Computed values

Compound	Symmetry	Theory	Average distance from the Pb site to its 10 nearest neighbors [Å]
PbLaAgSe3	P21/m	r2SCAN meta-GGA	3.395